Computed values

HfPdNiAl (11-20) [P-6m2], film thickness 4.1 Å; HISS; calculated E_gap 0.00 eV
SrMgLaIn (110) [F-43m], film thickness 8.4 Å; r2SCAN; mean nearest-neighbour distance 3.395 Å; z_max − z_min of the slab's atomic positions 6.192 Å; closest atom–atom distance 3.333 Å
Ge6SiC [Cm]; r2SCAN; electronic density of states near the Fermi level (within about 0.2 eV) 0.064 states/eV per atom
Cs3GaF6 [R-3]; optPBE-vdW (remark: doubtful: it includes the strain energy of another functional's geometry); E_form -2.97 eV per atom
Nb3Mo5 [Im-3m], neutral V_Mo (next to 2 Mo and 6 Nb), 32-atom cell, Nb-rich growth conditions; LDA (remark: doubtful: it includes the strain energy of another functional's geometry); E_form 3.49 eV
NbWMo2Se8 [Cm], neutral W_Mo (site 2 of 2), calculated in a cell of 24 atoms; GFN1-xTB (tight binding); electronic density of states near the Fermi level (within about 0.4 eV) 0.468 states/eV per atom
YAg8 (110) [I4/mmm], film thickness 18.6 Å; rev-vdW-DF2; electronic density of states near the Fermi level (within about 0.2 eV) 0.468 states/eV per atom
Zr3CoPtNiAl3 [P3], neutral Al_Zr, vs. pure elements, 27 atoms/cell; HSE06 (remark: doubtful: it includes the strain energy of another functional's geometry); E_form 1.18 eV
Ca2Zn3Ga4Si [C222], Sn_Ga (site 3 of 3), 1/12 substitution; r2SCAN+SOC (remark: doubtful: it includes the strain energy of another functional's geometry); energy of substitution 0.66 eV
Sr6S5Se [C2/m], Ba_Sr (site 1 of 2), 1/24 substitution; PBEsol; energy of substitution 0.23 eV
Ag5Cu3 (100) [I4mm], film thickness 9.9 Å; MACE-MPA-0 (machine-learned potential); surface energy σ 0.90 J/m²
Ta2Co [I4/mcm], Zr_Ta, 1/16 substitution; r2SCAN; energy of substitution 0.34 eV
VNbO4 (100) [Cmm2], film thickness 6.6 Å; GAM; EA 4.84 eV
Pd3AuSb8 [R-3], Bi substituting for Sb (next to 1 Au, 2 Pd and 1 Sb), 1 in 16; PBEsol; energy of substitution 0.27 eV
Mg2Mo3O8 [P6_3mc], Cd_Mg (6-fold site), 1/4 substitution; PBEsol (remark: doubtful: a label or description may not fit the structure that was computed); energy of substitution 3.43 eV
Mo7CrN8 [P3m1], In substituting for Mo (site 3 of 3), 1 in 14; TM; electronic density of states near the Fermi level (within about 0.4 eV) 0.444 states/eV per atom; spin polarisation of the electronic states near the Fermi level -9.40 %; net spin magnetisation per cell 0.942 μ_B; largest atomic spin magnetic moment 1.600 μ_B